DFT results

## bare TiN(100), H2O adsorbed on a full inhibitor layer of trimethoxy(propyl)silane (bound by Si(nPr)(OMe)3 → SiC5H13O2* + CH3O*; 1.7 per nm²), 1.78 nm² cell
transition-state theory on rev-vdW-DF2//r2SCAN+rVV10 results
remark: r2SCAN+rVV10 missed its lab check on layers' densities and losses
Arrhenius E_a for molecular desorption at 250 °C: 0.47 eV
150 °C rate constant for desorption as the intact molecule, as log10(k/s⁻¹): 11.1
250 °C rate constant for desorption as the intact molecule, as log10(k/s⁻¹): 12.2
350 °C rate constant for desorption as the intact molecule, as log10(k/s⁻¹): 12.9

## hydroxylated monoclinic HfO2(-111), with 2.3 terminal OH and 2.3 bridging OH per nm², Mo(CO)6 adsorbed, 1.31 nm² cell
transition-state theory on optB88-vdW//r2SCAN+rVV10 results
remark: not checked against measurements
Arrhenius E_a for molecular desorption at 250 °C: 0.76 eV
150 °C rate constant for desorption as the intact molecule, as log10(k/s⁻¹): 8.4
250 °C rate constant for desorption as the intact molecule, as log10(k/s⁻¹): 10.2
350 °C rate constant for desorption as the intact molecule, as log10(k/s⁻¹): 11.4
450 °C rate constant for desorption as the intact molecule, as log10(k/s⁻¹): 12.2

## clean Ru(0001), TaCl5 adsorbed on a full inhibitor layer of (dimethylamino)trimethylsilane (bound by SiMe3(NMe2) → SiC5H14N* + ½ H2; 1.9 per nm²), less one molecule per cell,, supercell area of 1.57 nm²
transition-state theory on r2SCAN+rVV10 results
remark: not checked against measurements; with estimated vibrations
Arrhenius E_a for molecular desorption at 400 °C: 4.23 eV
lg(A/s⁻¹) for desorption of the undissociated molecule, T = 400 °C: 18.0
250 °C rate constant for desorption as the intact molecule, as log10(k/s⁻¹): -22.7
400 °C rate constant for desorption as the intact molecule, as log10(k/s⁻¹): -13.6
550 °C rate constant for desorption as the intact molecule, as log10(k/s⁻¹): -7.9

## clean W(110), WOCl4 adsorbed on a full inhibitor layer of butanethiol (bound by BuSH → C4H9S* + ½ H2; 6.1 per nm²), less one molecule per cell,, supercell area of 1.48 nm²
transition-state theory on optB88-vdW//r2SCAN+rVV10 results
remark: not checked against measurements; it binds more strongly between the inhibitors; the adsorbed precursor is ionized, so this holds only at about one per cell; the reference layer relaxed to a lower form; with estimated vibrations
Arrhenius E_a for molecular desorption at 400 °C: 1.60 eV
250 °C rate constant for desorption as the intact molecule, as log10(k/s⁻¹): 1.2
400 °C rate constant for desorption as the intact molecule, as log10(k/s⁻¹): 4.7
550 °C rate constant for desorption as the intact molecule, as log10(k/s⁻¹): 6.9

## amorphous SiO2 with 4.1 OH/nm², bis(ethylcyclopentadienyl)ruthenium adsorbed on a full inhibitor layer of (dimethylamino)dimethyl(octyl)silane (bound by SiMe2(nOct)(NMe2) + H* → SiC10H23* + C2H7N; 2.8 per nm²), less one molecule per cell,, supercell area of 1.45 nm²
transition-state theory on rev-vdW-DF2//r2SCAN+rVV10 results
remark: not checked against measurements; a better pose may have been missed; one patch of a glass that a learned potential made; the reference layer relaxed to a lower form; the slab has a lower form; with estimated vibrations
Arrhenius E_a for molecular desorption at 250 °C: 0.71 eV
150 °C rate constant for desorption as the intact molecule, as log10(k/s⁻¹): 9.8
250 °C rate constant for desorption as the intact molecule, as log10(k/s⁻¹): 11.4
350 °C rate constant for desorption as the intact molecule, as log10(k/s⁻¹): 12.5

## clean Mo(110), Mo(CO)6 adsorbed on a full inhibitor layer of acetic acid (bound by AcOH → C2H3O* + O* + ½ H2; 3.9 per nm²), less one molecule per cell,, supercell area of 1.54 nm²
transition-state theory on r2SCAN+rVV10 results
remark: not checked against measurements; with estimated vibrations
Arrhenius E_a for molecular desorption at 250 °C: 0.69 eV
lg(A/s⁻¹) for desorption of the undissociated molecule, T = 250 °C: 16.4
150 °C rate constant for desorption as the intact molecule, as log10(k/s⁻¹): 8.2
250 °C rate constant for desorption as the intact molecule, as log10(k/s⁻¹): 9.8
350 °C rate constant for desorption as the intact molecule, as log10(k/s⁻¹): 10.9